When ordered TaAs1.5P0.5 in P1 is calculated with optB88-vdW, the calculated E_gap is 0.00 eV.

We ran DFT-PBEsol on Hf4TaW3Si4 in I-42m (-2.25% biaxial strain in the (001) plane) and found that its lattice parameter a is 5.175 Å, its c is 14.51 Å, its ρ_calc is 13.32 g cm⁻³, its mean distance to the closest neighbouring atom is 2.634 Å, its minimum first-shell coordination distance d_min of Hf is 2.677 Å and its maximum distance from Hf to its first-shell neighbors is 2.719 Å.